Relaxed structures from a DFT study of interstitial Cu at the As core of the perfect 60° dislocation in GaAs (F-43m)

They can include metastable forms and reference structures, such as a clean host or a free molecule. Learned potentials proposed many of the starting structures, and made any amorphous part.

The defect in the dipole's cell (As288CuGa288, charge +1), relaxed in r2SCAN:
577
Lattice="18.9511 -19.7375 -0.8986 22.6495 19.7375 0.508 0 0 16.0337" pbc="T T T"
As 24.832 -0.436 -0.21
As 23.021 -3.714 0.035
Ga 18.353 -2.885 0.034
Ga 25.326 -2.873 0.032
As 16.11 -3.751 0.129
As 20.681 -16.871 0.169
Ga 23.069 -16.058 0.155
As 23.212 -13.583 0.215
As 25.616 -10.28 0.242
Ga 20.934 -9.458 0.227
As 20.878 -6.997 0.179
As 27.96 -6.917 0.223
Ga 16.273 -6.194 0.245
Ga 23.186 -6.179 0.158
As 30.337 -3.434 0.197
Ga 16.132 -16.03 0.25
As 16.283 -13.576 0.318
Ga 25.57 -12.771 0.257
Ga 18.587 -12.739 0.257
As 18.628 -10.283 0.271
Ga 27.958 -9.432 0.291
Ga 30.301 -5.988 0.283
Ga 14.073 -9.479 0.39
As 14.015 -7.056 0.407
As 11.786 -10.277 0.508
Ga 11.659 -3.049 0.468
Ga 32.873 -2.735 0.491
As 11.197 -0.677 0.523
Ga 9.465 -6.363 0.628
As 40.466 -0.441 0.615
As 7.157 -7.052 0.708
As 33.504 -0.316 0.729
Ga 35.911 0.453 0.678
As 9.459 -3.975 0.754
Ga 5.167 -2.875 0.842
As 36.469 2.876 0.826
As 5.748 -0.456 1.009
Ga 1.265 0.426 0.961
Ga 32.149 3.968 0.999
Ga 34.45 7.052 0.954
Ga 8.148 0.381 1.149
As 29.914 3.107 1.135
As 32.141 6.357 1.052
As 8.861 2.768 1.181
Ga 27.572 7.069 1.234
As 27.527 9.489 1.247
Ga 29.817 10.276 1.152
Ga 11.397 3.473 1.311
As 11.336 6.017 1.279
Ga 13.673 6.935 1.347
As 13.667 9.453 1.29
Ga 22.98 10.276 1.343
Ga 25.328 13.579 1.32
Ga 25.459 3.739 1.416
As 18.422 6.154 1.422
As 25.325 6.183 1.352
Ga 20.727 6.982 1.409
As 20.676 9.443 1.376
Ga 16.011 10.277 1.355
As 23.026 12.733 1.367
As 16.065 12.764 1.355
Ga 18.423 13.559 1.39
As 18.618 16.024 1.443
As 25.498 16.033 1.392
Ga 20.992 16.865 1.44
As 16.279 2.838 1.502
As 23.226 2.856 1.517
Ga 18.58 3.689 1.515
As 14.461 -0.535 1.632
Ga 16.695 0.391 1.726
As 21.389 -0.445 1.791
As 28.28 -0.36 1.783
Ga 23.641 0.419 1.758
Ga 21.806 -2.888 2.014
As 19.529 -3.722 2.059
As 26.608 -3.66 2.08
Ga 14.937 -2.928 2.117
Ga 28.952 -2.772 2.131
Ga 30.275 0.903 2.065
As 17.218 -16.883 2.233
Ga 19.559 -16.03 2.187
As 19.722 -13.571 2.247
Ga 22.055 -12.75 2.224
As 22.101 -10.282 2.229
Ga 24.43 -9.464 2.238
As 17.423 -7.011 2.25
As 24.393 -6.986 2.178
Ga 19.705 -6.177 2.179
Ga 26.718 -6.139 2.203
Ga 15.189 -12.728 2.339
As 29.124 -10.316 2.312
Ga 17.488 -9.459 2.284
As 31.477 -6.886 2.316
As 15.204 -10.294 2.378
Ga 12.873 -6.279 2.436
As 12.758 -3.869 2.447
Ga 10.639 -9.516 2.539
Ga 33.853 -6.12 2.454
As 34.011 -3.636 2.498
As 10.608 -7.115 2.605
Ga 36.445 -2.858 2.55
Ga 39.368 0.422 2.625
Ga 6.069 -6.218 2.736
As 36.98 -0.429 2.658
As 6.151 -3.786 2.829
Ga 8.45 -3.096 2.808
Ga 32.577 0.732 2.777
Ga 35.472 3.8 2.851
As 35.545 6.223 2.938
As 2.266 -0.424 2.993
Ga 4.635 0.436 2.99
As 33.184 3.086 2.97
As 9.046 -0.732 3.144
As 5.219 2.856 3.081
Ga 31.005 7.112 3.078
As 30.968 9.513 3.134
Ga 7.659 3.634 3.161
Ga 28.773 3.899 3.158
As 7.77 6.118 3.179
As 28.728 6.305 3.219
Ga 10.149 6.895 3.258
As 24.117 9.45 3.34
Ga 12.493 10.322 3.272
Ga 26.397 10.297 3.266
As 26.422 12.733 3.309
As 12.685 2.705 3.356
As 26.611 2.908 3.425
As 14.891 6.123 3.376
As 21.894 6.156 3.417
Ga 17.22 6.967 3.411
Ga 24.172 7.002 3.359
As 17.185 9.443 3.368
Ga 19.513 10.262 3.379
As 19.567 12.728 3.39
Ga 21.895 13.56 3.378
As 22.085 16.019 3.434
Ga 24.418 16.88 3.406
Ga 13.139 0.233 3.514
As 19.782 2.855 3.543
Ga 15.007 3.639 3.458
Ga 22.055 3.701 3.504
Ga 20.173 0.409 3.748
Ga 27.056 0.494 3.737
As 17.912 -0.448 3.768
As 24.837 -0.438 3.802
As 23.023 -3.717 4.046
Ga 18.341 -2.885 4.042
Ga 25.328 -2.875 4.042
As 16.099 -3.748 4.14
As 20.65 -16.867 4.191
Ga 23.029 -16.027 4.188
As 23.198 -13.564 4.237
Ga 20.936 -9.465 4.236
As 20.879 -7.002 4.189
As 27.96 -6.926 4.23
Ga 23.186 -6.181 4.169
As 30.338 -3.438 4.203
Ga 16.139 -16.035 4.256
As 16.286 -13.58 4.327
Ga 25.562 -12.776 4.28
Ga 18.591 -12.745 4.264
As 18.629 -10.288 4.28
As 25.614 -10.285 4.256
Ga 27.958 -9.445 4.298
Ga 16.268 -6.191 4.256
Ga 30.3 -5.994 4.29
Ga 14.074 -9.489 4.401
As 14.016 -7.07 4.417
As 11.782 -10.275 4.526
Ga 11.636 -3.023 4.46
Ga 32.874 -2.738 4.496
As 11.119 -0.648 4.477
Ga 9.466 -6.373 4.641
As 40.402 -0.439 4.632
As 7.156 -7.062 4.716
As 33.51 -0.318 4.732
Ga 35.92 0.451 4.675
As 9.457 -3.989 4.774
Ga 5.138 -2.875 4.848
As 36.474 2.873 4.83
As 5.661 -0.452 5.002
Ga 1.16 0.442 4.989
Ga 32.151 3.966 5.006
Ga 34.449 7.054 4.967
Ga 8.069 0.334 5.085
As 29.916 3.104 5.143
As 32.141 6.354 5.057
As 8.82 2.729 5.166
Ga 27.571 7.065 5.24
Ga 29.815 10.269 5.159
Ga 11.356 3.452 5.303
As 11.323 6 5.286
As 13.66 9.443 5.296
As 27.525 9.485 5.253
Ga 25.319 13.574 5.327
Ga 25.458 3.736 5.422
As 18.416 6.15 5.428
As 25.324 6.18 5.358
Ga 13.662 6.923 5.353
Ga 20.722 6.978 5.416
As 20.671 9.439 5.382
Ga 16.005 10.27 5.362
Ga 22.974 10.273 5.351
As 23.017 12.729 5.373
As 16.059 12.758 5.361
Ga 18.417 13.555 5.395
As 18.605 16.02 5.448
As 25.477 16.027 5.397
Ga 20.975 16.86 5.444
As 16.267 2.834 5.503
As 23.225 2.854 5.522
Ga 18.571 3.685 5.52
As 14.44 -0.533 5.645
Ga 16.683 0.385 5.721
As 21.375 -0.446 5.789
As 28.286 -0.361 5.792
Ga 23.631 0.416 5.761
Ga 21.802 -2.888 6.02
As 19.523 -3.721 6.065
As 26.61 -3.661 6.088
Ga 14.926 -2.925 6.131
Ga 28.954 -2.773 6.139
Ga 30.283 0.9 6.07
As 17.208 -16.885 6.249
Ga 19.546 -16.025 6.209
Ga 22.049 -12.744 6.247
As 22.1 -10.278 6.245
Ga 24.43 -9.464 6.25
As 24.394 -6.987 6.188
Ga 19.703 -6.178 6.187
Ga 26.719 -6.141 6.209
As 19.718 -13.567 6.263
As 29.122 -10.328 6.321
Ga 17.487 -9.459 6.293
As 17.42 -7.009 6.259
As 31.474 -6.891 6.324
Ga 15.191 -12.729 6.351
As 15.203 -10.293 6.393
Ga 12.866 -6.285 6.433
As 12.745 -3.875 6.431
Ga 33.849 -6.124 6.461
As 34.005 -3.638 6.507
Ga 10.633 -9.506 6.557
As 10.594 -7.1 6.635
Ga 36.436 -2.862 6.559
Ga 39.329 0.424 6.647
Ga 6.051 -6.237 6.736
As 36.955 -0.43 6.673
As 6.108 -3.809 6.83
Ga 8.399 -3.12 6.803
Ga 32.586 0.731 6.782
Ga 35.476 3.794 6.858
As 35.548 6.217 6.946
As 2.196 -0.425 6.989
Ga 4.545 0.437 6.958
As 33.186 3.086 6.979
As 5.196 2.843 7.088
Ga 31.007 7.103 7.084
As 30.969 9.503 7.137
As 8.842 -0.73 7.166
Ga 7.652 3.584 7.169
Ga 28.772 3.895 7.165
As 7.768 6.083 7.192
As 28.728 6.301 7.225
Ga 10.142 6.878 7.268
As 24.111 9.444 7.347
Ga 12.489 10.315 7.279
Ga 26.391 10.286 7.272
As 26.407 12.72 7.315
As 12.684 2.745 7.369
As 26.609 2.906 7.432
As 14.893 6.131 7.384
As 21.893 6.153 7.423
Ga 17.223 6.969 7.419
Ga 24.17 6.997 7.366
As 17.182 9.444 7.375
Ga 19.511 10.26 7.386
As 19.56 12.725 7.396
Ga 21.886 13.555 7.384
As 22.064 16.013 7.439
Ga 24.39 16.875 7.407
Ga 13.21 0.325 7.549
As 19.784 2.854 7.546
Ga 15.024 3.654 7.468
Ga 22.057 3.699 7.509
Ga 27.054 0.492 7.742
As 17.908 -0.445 7.768
As 24.834 -0.439 7.805
Ga 20.172 0.409 7.752
Ga 18.34 -2.881 8.048
Ga 25.328 -2.875 8.048
As 16.093 -3.739 8.148
As 23.022 -3.715 8.052
As 11.08 -0.709 8.126
As 20.65 -16.871 8.206
Ga 23.04 -16.045 8.21
Ga 20.934 -9.459 8.247
As 20.879 -6.998 8.197
As 27.96 -6.923 8.237
Ga 23.186 -6.179 8.176
As 30.338 -3.437 8.213
Ga 16.134 -16.037 8.271
As 16.284 -13.582 8.339
As 23.2 -13.576 8.251
Ga 25.565 -12.785 8.287
Ga 18.588 -12.744 8.278
As 18.629 -10.287 8.289
As 25.616 -10.291 8.264
Ga 27.957 -9.441 8.302
Ga 16.263 -6.187 8.265
Ga 30.301 -5.992 8.297
Ga 14.07 -9.474 8.413
As 14.005 -7.047 8.43
Ga 11.593 -3.073 8.437
As 11.786 -10.28 8.53
Ga 32.875 -2.737 8.507
As 40.381 -0.441 8.643
As 7.15 -7.083 8.709
Ga 9.44 -6.335 8.671
As 33.506 -0.317 8.747
Ga 35.915 0.449 8.697
As 9.386 -3.932 8.822
Ga 5.094 -2.902 8.848
As 36.47 2.872 8.843
As 5.527 -0.471 8.95
Ga 1.131 0.443 8.999
Ga 32.15 3.967 9.016
Ga 34.451 7.049 8.972
As 32.14 6.356 9.069
Ga 7.911 0.283 9.23
As 8.831 2.662 9.182
As 29.915 3.106 9.152
Ga 27.57 7.06 9.247
Ga 29.819 10.251 9.16
Ga 11.382 3.449 9.346
As 11.328 5.998 9.301
As 13.662 9.445 9.305
As 27.524 9.477 9.259
Ga 25.305 13.559 9.333
Ga 25.457 3.734 9.43
As 18.423 6.154 9.434
As 25.322 6.177 9.366
Ga 13.67 6.927 9.368
Ga 20.726 6.979 9.422
As 20.67 9.438 9.389
Ga 16.007 10.272 9.371
Ga 22.971 10.267 9.358
As 23.006 12.721 9.379
As 16.057 12.759 9.37
Ga 18.415 13.554 9.404
As 25.442 16.009 9.397
As 16.287 2.846 9.508
As 23.223 2.853 9.529
Ga 18.587 3.69 9.525
As 18.598 16.019 9.458
Ga 20.964 16.857 9.453
As 14.424 -0.497 9.682
Ga 16.686 0.393 9.721
As 21.378 -0.446 9.791
As 28.282 -0.36 9.799
Ga 23.634 0.416 9.765
Ga 21.803 -2.887 10.026
As 19.524 -3.718 10.07
As 26.609 -3.66 10.095
Ga 14.922 -2.907 10.132
Ga 28.953 -2.772 10.147
Ga 30.277 0.903 10.083
Ga 19.547 -16.029 10.221
As 24.394 -6.985 10.195
Ga 19.703 -6.174 10.193
Ga 26.719 -6.14 10.217
As 17.21 -16.885 10.263
As 19.719 -13.57 10.273
Ga 22.049 -12.744 10.254
As 22.1 -10.278 10.252
As 29.125 -10.31 10.326
Ga 17.488 -9.459 10.299
Ga 24.43 -9.462 10.254
As 17.422 -7.011 10.262
As 31.478 -6.882 10.332
Cu 10.422 -0.411 10.267
Ga 15.188 -12.728 10.357
As 15.204 -10.292 10.397
Ga 12.857 -6.239 10.447
As 12.724 -3.81 10.447
Ga 33.855 -6.118 10.471
As 34.011 -3.634 10.518
Ga 10.637 -9.51 10.555
As 10.603 -7.105 10.625
Ga 36.444 -2.859 10.575
As 36.969 -0.429 10.692
Ga 39.35 0.422 10.676
As 6.068 -3.889 10.809
Ga 32.58 0.732 10.795
Ga 8.311 -3.063 10.888
Ga 35.473 3.794 10.869
As 2.157 -0.431 10.999
Ga 4.491 0.404 10.952
As 33.183 3.086 10.989
As 35.546 6.218 10.954
As 5.222 2.807 11.104
Ga 31.005 7.112 11.097
Ga 7.696 3.584 11.156
Ga 28.772 3.899 11.174
As 7.78 6.086 11.201
As 28.728 6.306 11.236
As 30.968 9.515 11.153
Ga 28.693 13.439 11.239
Ga 10.155 6.905 11.274
Ga 12.497 10.328 11.287
Ga 26.384 10.269 11.278
As 26.392 12.696 11.318
As 12.745 2.781 11.405
As 26.609 2.909 11.441
As 14.917 6.157 11.395
As 21.891 6.151 11.433
Ga 17.241 6.985 11.425
Ga 24.168 6.99 11.374
As 24.105 9.434 11.355
As 17.192 9.457 11.384
Ga 19.517 10.266 11.394
As 19.562 12.729 11.406
Ga 21.886 13.554 11.394
As 22.055 16.012 11.449
Ga 24.377 16.866 11.414
Ga 15.064 3.682 11.474
Ga 22.057 3.698 11.519
As 8.002 -0.653 11.578
As 19.784 2.856 11.558
Ga 13.356 0.375 11.686
As 17.917 -0.44 11.774
As 24.833 -0.437 11.813
Ga 20.179 0.409 11.753
Ga 27.052 0.494 11.751
As 16.1 -3.746 12.139
As 23.021 -3.713 12.059
Ga 18.343 -2.877 12.053
Ga 25.327 -2.873 12.056
As 20.662 -16.868 12.216
Ga 23.049 -16.044 12.196
As 20.879 -6.997 12.204
As 27.961 -6.92 12.246
Ga 23.186 -6.177 12.183
As 30.338 -3.434 12.222
Ga 16.133 -16.034 12.28
As 16.283 -13.579 12.346
As 23.204 -13.575 12.254
Ga 25.566 -12.776 12.288
Ga 18.587 -12.742 12.284
As 18.629 -10.285 12.297
As 25.617 -10.284 12.268
Ga 20.934 -9.458 12.254
Ga 27.959 -9.436 12.312
Ga 16.268 -6.191 12.265
Ga 30.302 -5.989 12.307
As 11.305 -0.635 12.345
Ga 14.069 -9.473 12.412
As 14.008 -7.046 12.424
As 11.785 -10.278 12.534
Ga 11.62 -3.035 12.506
Ga 32.875 -2.736 12.517
As 7.154 -7.054 12.734
Ga 9.46 -6.351 12.651
As 40.422 -0.438 12.675
Ga 35.915 0.45 12.707
As 9.436 -3.95 12.784
Ga 5.052 -2.992 12.815
As 5.664 -0.634 12.779
As 33.507 -0.316 12.756
As 36.47 2.873 12.853
Ga 1.191 0.437 13.049
Ga 32.148 3.969 13.025
Ga 34.449 7.051 12.98
As 32.14 6.358 13.077
Ga 9.384 0.516 13.227
As 9.057 2.915 13.189
As 29.913 3.108 13.161
Ga 29.819 10.274 13.182
As 11.388 6.118 13.308
Ga 27.572 7.068 13.259
As 13.686 9.489 13.315
As 27.527 9.488 13.271
Ga 25.298 13.53 13.341
Ga 11.496 3.631 13.356
Ga 25.458 3.738 13.44
As 18.425 6.16 13.447
As 25.324 6.182 13.376
Ga 13.716 6.989 13.378
Ga 20.728 6.98 13.434
As 20.669 9.437 13.4
Ga 16.027 10.297 13.382
Ga 22.97 10.26 13.368
As 23 12.71 13.389
As 16.071 12.777 13.381
Ga 18.427 13.565 13.417
As 25.412 15.97 13.403
As 16.296 2.849 13.528
As 23.224 2.856 13.54
Ga 18.592 3.699 13.541
As 18.614 16.028 13.474
Ga 20.984 16.864 13.476
As 14.571 -0.509 13.72
As 21.376 -0.443 13.803
As 28.28 -0.359 13.808
Ga 16.784 0.411 13.776
Ga 23.632 0.418 13.775
Ga 21.802 -2.885 14.035
As 19.524 -3.718 14.076
As 26.608 -3.658 14.104
Ga 14.956 -2.93 14.139
Ga 30.276 0.904 14.089
Ga 19.55 -16.024 14.225
As 24.394 -6.983 14.202
Ga 19.703 -6.174 14.201
Ga 26.719 -6.138 14.227
Ga 28.952 -2.771 14.156
As 17.212 -16.882 14.269
As 19.719 -13.566 14.279
Ga 22.051 -12.744 14.257
As 22.101 -10.277 14.258
As 29.129 -10.296 14.341
Ga 17.487 -9.457 14.306
Ga 24.43 -9.46 14.261
As 17.422 -7.009 14.269
As 31.48 -6.877 14.343
Ga 15.187 -12.723 14.363
As 15.201 -10.287 14.4
Ga 12.874 -6.266 14.454
Ga 33.857 -6.114 14.482
As 12.764 -3.849 14.465
As 34.012 -3.631 14.528
Ga 10.638 -9.508 14.561
As 10.607 -7.103 14.626
Ga 36.445 -2.856 14.585
As 36.969 -0.426 14.7
Ga 39.35 0.423 14.683
Ga 6.072 -6.201 14.762
As 6.139 -3.762 14.827
Ga 8.446 -3.06 14.83
Ga 32.577 0.733 14.802
Ga 35.471 3.797 14.876
As 2.382 -0.441 14.975
Ga 4.839 0.4 14.951
As 33.182 3.087 14.997
As 35.546 6.22 14.962
As 5.293 2.842 15.065
Ga 31.005 7.112 15.105
Ga 7.737 3.625 15.181
Ga 28.771 3.9 15.184
As 7.794 6.116 15.195
As 28.728 6.307 15.245
As 30.97 9.514 15.163
As 9.126 -0.711 15.268
Ga 10.166 6.924 15.292
Ga 12.501 10.336 15.301
Ga 26.401 10.3 15.292
As 26.425 12.737 15.333
As 12.711 2.73 15.386
As 14.906 6.135 15.404
As 21.897 6.16 15.443
Ga 17.23 6.975 15.44
Ga 24.175 7.004 15.385
As 17.19 9.451 15.394
As 24.12 9.452 15.365
Ga 19.518 10.266 15.406
As 19.571 12.731 15.417
Ga 21.899 13.559 15.407
Ga 24.43 16.877 15.434
Ga 13.168 0.245 15.545
As 26.609 2.91 15.45
Ga 15.031 3.647 15.49
Ga 22.061 3.705 15.531
As 22.092 16.019 15.464
As 19.79 2.859 15.571
As 17.951 -0.442 15.82
Ga 20.203 0.415 15.785
Ga 27.051 0.495 15.76
